Computed values

Compound & Space group & System & Method & Remark & Result \\
\hline
second transition state in the aqueous cleavage of the Si-Ge bond of Si(OH)-Ge at a corner of a ten-atom cage cut from silicon and capped with H, as on a (111) face, with Si elsewhere (a cluster model of SiGe) by water & - & 3 further explicit waters, in pure water, direct path with no adduct; at this point: H transfer & ωB97M-V/SMD//B3LYP-D4 & - & intrinsic atomic orbital charge on the central Si 1.08 e; intrinsic atomic orbital charge on the leaving Ge -0.24 e \\
Sr/W co-substituted Pca2₁ ZrO2 (Sr on 6.25% of cation sites, W on 6.25% of cation sites) & - & zero stress, single Zr28Sr2W2O64 SQS cell, homogeneous polarization switching with polar and spacer layers interchanged & HSE06 on r2SCAN+rVV10 geometries & not checked against measurements & switching barrier 15.7 meV per formula unit \\
N-for-O substitution at the (010)-plane 180° ferroelectric domain wall in o-phase (Pca2_1) HfO2 & - & with the tetragonal pattern kept and the polar layers in register, at +1% biaxial strain across the polar axis, charge -1, defect at (0.25, 0.75, 0.25) of the non-polar parent's cell, 3-fold O site, one defect per 53 Å² of wall, wall moving with oxygen staying in its cation tetrahedron & HSE06 on r2SCAN+rVV10 geometries & not checked against measurements & barrier for the same area of wall without the defect 0.318 eV \\
reaction Si2H6* → 2 SiH3* on Co/Si-terminated CoSi(100) precovered with 3.2 Me-amd per nm² & - & 1.56 nm² cell, Me-amd: N,N'-dimethylacetamidinate & RPBE//rev-vdW-DF2 & it may split as it lands; the layer has a lower arrangement that the search missed; the saddle has no imaginary mode on a rigid slab; the reactant is unbound in this method, so this means little & activation barrier from the adsorbed reactant 0.40 eV \\
amorphous Si3N4 with F and NH surface densities of 4.3 and 4.3 nm⁻², respectively & - & etch step (*N)2SiF2 + H(g) → (*N)SiHF2 + *N• (H• breaking the Si-N back bond, from the Si side; once the site has reacted with 1 HF), site with one Si initially coordinated to two F (1.58, 1.58 Å) and two N (1.72, 1.74 Å), cleavage of its 1.74 Å bond, 1.16 nm² surface cell & r2SCAN+rVV10 & its edge-sharing tetrahedra may be unusually reactive; one patch of a glass that a learned potential made; one site of one small amorphous model; the surface is metastable, as it has a lower form & zero-point correction to the reaction energy (from the separated reactants to the product) 0.20 eV \\
glassy SnO2 & - & reaction Sn-O + NH3 → Sn-NH2 + H-O of one molecule with one Sn-O bond, arithmetic mean across 3 typical bonds & rev-vdW-DF2 on r2SCAN+rVV10 geometries & the same calculation in r2SCAN+rVV10 missed its lab check on reaction energies; a learned potential made the glass; the search is unsure in glasses with a metal; at some sites the attacked bond doesn't fully break; at some sites it includes a lasting rearrangement of the glass & reaction energy (from the free gas and the empty glass, negative if favourable) 2.34 eV \\
α-quartz SiO2 & - & point defect S_O & DD-RSH-CAM & - & distance from the S atom to its nearest neighbour, O (charge +4) 1.69 Å; displacement of the S atom from the lattice site (charge +4) 1.80 Å; distance from the S atom to its nearest neighbour, O (charge +3) 1.65 Å; displacement of the S atom from the lattice site (charge +3) 1.22 Å \\
SiH4* → SiH3* + H* on Ru(0001) already carrying 6.9 × 10¹⁴ Cl adatoms/cm² & - & simulation cell of 1.02 nm² in the surface plane & rev-vdW-DF2 & this method missed its lab check on clean surfaces' barriers; any barrier to entering the layer is left out & energy of the transition state relative to the gas-phase reactant -0.92 eV \\
α-Al2O3 & R-3c, rhombohedral & Zn_Al–V_O complex, charge +2, spin 1/2, about C1 symmetry, nucleus: O with 3 Al at 1.84 to 2.03 Å and 1 Zn at 2.01 Å, 2.55 Å from the atom with the most spin & HSE06 hybrid DFT & - & isotropic ¹⁷O hyperfine coupling a -27.5 MHz; axial ¹⁷O hyperfine coupling b (A∥ = a + 2b) -29.0 MHz; net spin on the atom (in its Voronoi cell) 0.169 electrons; net s spin on the atom (in its PAW sphere) 0.005 electrons; net p spin on the atom (in its PAW sphere) 0.149 electrons \\
AlN(0001) with 75% of the surface Al atoms terminated by OH and 25% by H2O, after adsorption of 6.0 HF/nm² & - & lateral cell area of 1.00 nm² & r2SCAN+rVV10 & a rebuilt layer, which a real surface needn't reach; the polar slab has an unscreened field; the starting surface has a lower form & highest occupied level of the slab's upper half (relative to vacuum) -7.98 eV; lowest unoccupied level of the slab's upper half (relative to vacuum) -2.78 eV \\
clean Co(0001) & - & Ga atom (bonded to 3 C, and to 3 Co of the surface) of intact adsorbed GaMe3, surface concentration Γ = 1.19 nm⁻² & PBEsol ΔSCF on r2SCAN+rVV10 geometries & not checked against measurements; at best metastable, as a reacted form is lower & core-level Ga 2p3/2 binding-energy shift (relative to Ga bonded to 3 C in gaseous GaMe3, after adding the adsorbate-free surface's work function) -2.31 eV \\
clean Ni(111) & - & ordered monolayer of the alkyne C8H6 (R-C≡CH → RCC* + ½ H2, R = phenyl), areal density 3.21 nm⁻², 1-molecule supercell & rev-vdW-DF2 & this kind of calculation missed its lab check; such tilts were far too large & tilt of the tails from the surface normal 41 degrees \\
hydroxylated (001) face of monoclinic-phase HfO2 bearing 7.6 bridging OH groups per square nanometer & - & surface Hf atom (bonded to 6 O, and to F of the adsorbate; 1.1 Å below the adsorbate-free surface's top heavy atom) beside intact adsorbed XeF2, surface concentration Γ = 0.95 nm⁻² & PBEsol ΔSCF on r2SCAN+rVV10 geometries & its lab check passed, but had no case like this; its calibration, in a metal, may not carry over; at best metastable, as a reacted form is lower; less sure for a transition metal in a compound & core-level Hf 4f7/2 binding energy (from the vacuum level of the adsorbate-free surface, calibrated to one measured line) 21.06 eV \\
nitrided SiO2 on the polar faces of 4H-SiC & - & O atom (bonded to 2 Si at 1.63 to 1.64 Å with an angle of 127°; 2.4 Å from the defect's centre; 2.3 Å into the amorphous SiO2 from the interface at the C face (000-1) of 4H-SiC) at an O vacancy (charge 0; 1.5 Å into the amorphous SiO2 from the interface at the C face (000-1) of 4H-SiC) in a stack & PBEsol ΔSCF on HSE06 geometries & atoms' shifts narrowly missed their lab check; one small model of the interface & core-level O 1s binding-energy shift (relative to the mean line inside the amorphous SiO2 without the defect) -0.41 eV; initial-state part of the O 1s shift (relative to the mean line inside the amorphous SiO2 without the defect) 0.14 eV; final-state (screening) part of the O 1s shift (relative to the mean line inside the amorphous SiO2 without the defect) -0.55 eV \\
zinc-blende Si0.5Ge0.5 & F-43m, cubic & P_Ge–P_Si complex, an ordered alloy, charge +1, spin 1/2, about C3v symmetry, nucleus: Ge with 4 Si at 2.40 Å, 6.19 Å from the atom with the most spin, mean of 3 alike & DD-PBE0 on HSE06 geometries & rough, as it's sensitive to the k-mesh; the isotropic part lacks core polarization & isotropic ⁷³Ge hyperfine coupling a -9.68 MHz; axial ⁷³Ge hyperfine coupling b (A∥ = a + 2b) -0.66 MHz \\
bare rutile TiO2(110) & - & reaction NH3 → NH2* + H* (dissociative adsorption), 1.15 nm² cell & transition-state theory on RPBE//r2SCAN+rVV10 & r2SCAN+rVV10 missed its lab check on barriers; sensitive to the slab's thickness & log10 of the rate constant of crossing the barrier in s⁻¹ (from the adsorbed state, 100 °C) 2.5; log10 of the rate constant of crossing the barrier in s⁻¹ (from the adsorbed state, 200 °C) 4.5; log10 of the rate constant of crossing the barrier in s⁻¹ (from the adsorbed state, 300 °C) 5.8; log10 of the rate constant of crossing the barrier in s⁻¹ (from the adsorbed state, 400 °C) 6.8 \\
uncovered (110) surface of GeO2 with the rutile structure & - & ordered monolayer of the sulfonic acid C6H6O3S (R-SO3H → RSO3* + H*, R = phenyl, H* on a surface anion), areal density 3.74 nm⁻², 2-molecule supercell & rev-vdW-DF2 & this kind of calculation missed its lab check; sensitive to the slab's thickness; such tilts were far too large & mean tilt of the tails from the surface normal 34.5 degrees \\
one adsorbed Sn atom on the bare (110) surface of RuAl & - & unreacted on the surface & DFT (PBEsol) & the same calculation in r2SCAN+rVV10 missed its lab check; the program warned about an electronic state & binding energy against the free atom (positive if bound) 4.77 eV \\
isolated slab with 6 metal-atom layers built from bulk antipolar Pbca Hf0.5Zr0.5O2 in the (001) orientation & - & indexed on a 10.0 × 5.2 × 5.1 Å cell, Hf and Zr in alternate planes, bare, 2 Gd for Hf and 1 O vacancy per 53 Å² cell, dopants in the second cation layer & LDA on r2SCAN+rVV10 geometries & the same calculation in r2SCAN+rVV10 missed its lab check; includes a lasting rearrangement of the host; the doped film is only metastable with the dopants in the middle; includes a rearrangement of a face with the dopants in the middle & segregation energy from the film's middle (negative if favorable) -0.706 eV per Gd \\
bixbyite In2O3 & - & point defect N_i, spin magnetic moments of 2 and 1 μB in charge states +1 and 0, respectively & HSE06 hybrid DFT & such barriers missed their lab check, and real ones can be far lower & classical capture barrier from the configuration-coordinate curves (electron capture at charge +1) 0.14 eV \\
a single Mo adatom on one layer of pseudomorphic Ru on W(110) & - & - & transition-state theory on r2SCAN+rVV10 with PBEsol's prefactor & not checked against measurements; a lower route may have been missed; the slab's magnetism may be an artefact; the clean slab's structure differs between functionals; the added element's arrangement is assumed; the prefactor is assumed, and may be tenfold off & rate per path of exchange with a surface atom (25 °C) 0.68 s⁻¹; rate per path of exchange with a surface atom (100 °C) 250 s⁻¹; rate per path of exchange with a surface atom (250 °C) 210000 s⁻¹; rate per path of exchange with a surface atom (400 °C) 8.7e+06 s⁻¹ \\
Ge(001)-(2×1) with all other surface sites capped by H & - & reaction SiH2Cl* + H* → SiH2* + HCl(g) (elimination from an adsorbed fragment; the group's Cl leaves with the other site's H) at neighbouring atoms of two dimers in one row (Ge-SiH2Cl and Ge-H), 2.56 nm² slab cell & rev-vdW-DF2//r2SCAN+rVV10 & not checked against measurements; the path ends above the lowest product, and the step's own rise may be far lower; the path's product lies well above the lowest & overall barrier (largest rise from any state to a later one, desorption included) 2.57 eV \\
bare Al(111) & - & band of the Al-Si stretch of Si bonded to Al and three C (mixed with the motion of the slab's own bonds; one mode per cell) at the reacting site after the step SiMe3(NMe2) → SiMe3* + NMe2*, 1.1 nm² cell & r2SCAN+rVV10 & the product may have lower forms & mean length of the stretching bonds 2.540 Å; Cartesian force constant between the bond's two atoms (along the bond) 4.1 eV/Å²; share of the named motion in the band 70 % \\
cubic Y2O3 & - & interstitial vanadium, at the energy minimum of the migration path & HSE06 hybrid DFT & not checked against measurements & relaxation volume (charge +2, Fermi level at the valence band top) 7.7 Å³; relaxation volume (charge +2, Fermi level at the conduction band bottom) 17.0 Å³ \\
SiCl4* → SiCl3* + Cl*, Ni/Si-terminated NiSi(111), 1.9 acac nm⁻² precoverage & - & 1.54 nm² cell, acac: acetylacetonate & optB88-vdW//rev-vdW-DF2 & the same calculation in rev-vdW-DF2 missed its lab check on clean surfaces' barriers; the barrier may be too low, as DFT didn't follow the whole path & activation barrier from the adsorbed reactant 0.82 eV; energy of the transition state relative to the gas-phase reactant 0.13 eV \\
adsorbed cyclo-C(CO)CHCHCHCH on the (111) surface of platinum & - & - & rev-vdW-DF2 & this method missed its lab check & adsorption energy (negative if bound) -3.21 eV; formation energy (against H2O(g), CH4(g) and H2(g)) 5.97 eV \\
4H-SiC & - & O_C–Si_C complex, 4H polytype, charge 0, on the C site with 4 Si at 1.89 Å, atom: C with 4 Si at 1.91 to 1.92 Å, 3.1 Å from the defect & PBEsol ΔSCF on r2SCAN geometries & such values missed their lab check & core-level C 1s binding-energy shift (relative to the same site in the perfect crystal) 0.33 eV; core-level C 1s binding-energy shift (relative to the mean over C's sites in the perfect crystal) 0.30 eV \\
rhombohedral YOF & R-3m, rhombohedral & point defect Br_O & DD-RSH-CAM & the carriers may be the host's own; a charge may not be stable; a further charge may be stable; this method missed its lab check & lowest stable charge -1 e \\
zinc-blende InP & F-43m, cubic & point defect P_i, spin magnetic moments of 1 and 0 μB in charge states 0 and -1, respectively & HISS & such values missed their lab check & relaxation energy (charge 0, from the geometry of charge -1) 0.38 eV; Huang Rhys factor (charge 0, from the geometry of charge -1) 39; effective phonon energy (charge 0, along the 0/-1 configuration coordinate) 9 meV; relaxation energy (charge -1, from the geometry of charge 0) 0.36 eV; Huang Rhys factor (charge -1, from the geometry of charge 0) 26; effective phonon energy (charge -1, along the 0/-1 configuration coordinate) 13 meV \\
Al3Pd2 & P-3m1, trigonal & O at a vacancy of Pd near Pd on Al's site, one Al(2d) atom replaced & LAK + defect scattering theory & not checked against measurements & residual resistivity in the dilute limit (averaged over directions) 29.1 μΩ cm per at.% \\
SnSSe (Se-Sn-S upward) on PtSe2, AbC AcB stacked heterobilayer & - & stacking written from the bottom layer up, anion sites capitalized, lattice mismatch fully accommodated by strain & DFT-LDA & not checked against measurements; rough, as the gap is nearly or fully closed & valence band maximum relative to the vacuum above -5.685 eV; conduction band minimum relative to the vacuum above -5.632 eV \\
Ca-doped layered hexagonal ZnS (33.3% of cation sites, layers held flat) & - & fully relaxed Zn32Ca16S48 supercell, one special quasi-random structure & r2SCAN+rVV10 & - & mean Bader charge of Zn 0.99 e; mean Bader charge of Ca 1.50 e; mean Bader charge of S -1.16 e \\